isolated Y⁰–Ir⁰ atom pair, lowest electronic state found, spin-unrestricted by scalar-relativistic Hartree-Fock (remark: unlike r2SCAN's) => net number of unpaired electrons at 0.4 Å 4